NbPd₃Zn₂ (P4/mmm, #123)
functional: MACE-MPA-0 (machine-learned potential)
shear modulus (Hill average): 61.83 GPa
Young's modulus (Hill average): 163.3 GPa
elastic constant C11: 234.6 GPa
elastic constant C12: 109.6 GPa
elastic constant C13: 123.7 GPa
elastic constant C33: 188.4 GPa

ScLaPt₂Al₂ (P-3m1, #164), pressurized to 12 GPa
functional: r2SCAN
remark: without LO-TO splitting
highest zone-center phonon frequency: 368 cm-1